DFT results

## ordered Cs0.5Rb0.5AlBr0.5Cl2.5 [Imm2, No. 44]
PBEsol results
ΔHf: -1.52 eV/atom